{"formula": "(110) Cu1 Ga2 Pd3 surface", "sg": "No. 123", "case": "4.4 Å film", "xc": "hybrid DFT (HSE06)", "remark": "doubtful: it includes the strain energy of another functional's geometry", "specific surface energy [J/m²]": 1.05}
{"formula": "(101̄0) Ag1 Pd2 Rh1 Sc4 surface", "sg": "No. 166", "case": "4.0 Å film", "xc": "hybrid DFT (HSE06)", "remark": "doubtful: it includes the strain energy of another functional's geometry", "specific surface energy [J/m²]": 1.43}
{"formula": "(101) MoSi2-type Ti₂Pd surface", "sg": "No. 139", "case": "14.7 Å film", "xc": "BLYP", "remark": "doubtful: it includes the strain energy of another functional's geometry", "specific surface energy [J/m²]": 1.44}
{"formula": "(001) Au2 Cu1 surface", "sg": "No. 62", "case": "8.3 Å film", "xc": "DFT (r2SCAN)", "remark": "doubtful: it includes the strain energy of another functional's geometry", "specific surface energy [J/m²]": 1.22}
{"formula": "(001) Au6 Ga1 Mg5 surface", "sg": "No. 71", "case": "13.9 Å film", "xc": "MACE-MPA-0 (machine-learned potential)", "specific surface energy [J/m²]": 0.74}
{"formula": "(010) Ca6 S5 surface", "sg": "No. 12", "case": "6.0 Å film", "xc": "DFT (r2SCAN)", "specific surface energy [J/m²]": 1.07}
{"formula": "(100) Co1 Sc1 Zr2 surface", "sg": "No. 62", "case": "15.4 Å film", "xc": "DFT (LDA)", "remark": "doubtful: it includes the strain energy of another functional's geometry", "specific surface energy [J/m²]": 2.04}
{"formula": "B2NP", "sg": "Pmc21", "case": "(110) surface, 5.0 Å film", "xc": "DFT (r2SCAN)", "specific surface energy [J/m²]": -0.31}
{"formula": "(110) Cu1 Pt1 surface", "sg": "No. 26", "case": "11.4 Å film", "xc": "DFT (r2SCAN)", "specific surface energy [J/m²]": 1.99}
{"formula": "(100) Al4 Fe1 Ge2 Sc2 surface", "sg": "No. 139", "case": "4.0 Å film", "xc": "DFT (r2SCAN)", "specific surface energy [J/m²]": 1.43}
{"formula": "(110) beta-Co₂P₂O₇ surface", "case": "10.0 Å film", "xc": "DFT (PBEsol)", "specific surface energy [J/m²]": 0.34}
{"formula": "(010) Cd1 Pb3 Se1 Te3 surface", "sg": "No. 38", "case": "8.8 Å film", "xc": "DFT (r2SCAN)", "specific surface energy [J/m²]": 0.28}